Calculated properties

Q: What does r2SCANh give for Ag₂GeTe₃ in Cmc2₁?
A: The theoretical direct gap Eg^dir is 0.77 eV, the crystal density is 5.94 g/cm3 and the ΔE vs. competing phases is -9 meV atom⁻¹.